DFT results

| Compound | System | Theory | Remark | Result |
|---|---|---|---|---|
| amorphous Si4O5N2 | reaction Si-O + H2O → Si-OH + H-O of one molecule with one Si-O bond, at one 1.62 Å bond picked as typical, with the attacked Si bonded to 4 O, and the leaving O to 2 Si at an angle of 128° to the bond | transition-state theory on r2SCAN+rVV10 | not checked against measurements; a learned potential made the glass; may be several orders of magnitude too high; the highest of 2 saddles; no tunnelling or back reaction | log₁₀ k (k in s⁻¹, from the reactant complex, 25 °C) -21.7; log10(r/s⁻¹) for the per-bond rate r at 25 °C and an equilibrium gas pressure of 1 bar -22.2 |
| amorphous phase of InGaZnO₄ (270 K/ps quench) | O atom (neighbours Ga at 1.86 Å (which has 5 O), Ga at 1.86 Å (3 O), Ga at 2.16 Å (5 O); 3.13 Å from the defect) at an O vacancy (charge 0; the missing O was bonded to 1 In and 2 Ga; nearest metals Ga at 1.4 Å, Ga at 1.5 Å, In at 2.3 Å, In at 3.3 Å and In at 3.7 Å) | LAK ΔSCF on r2SCAN geometries | not checked against measurements; a learned potential made the glass; includes a lasting rearrangement of the glass | O 1s XPS binding energy shift vs. the mean over O atoms in the defect-free film 0.19 eV |